Simulation summary

Calculations on *Co(NO) → *Co + *NO on CoSi$_2$(110), Co/Si-terminated with rev-vdW-DF2 yield a Co-N distance in the transition state (breaking bond) of 2.24 Å, a magnitude of the transition state's imaginary frequency (rigid slab) of 181 cm-1, a net Bader charge on the adsorbate in the transition state of -0.50 e and a zero-point correction to the forward barrier of 0.00 eV.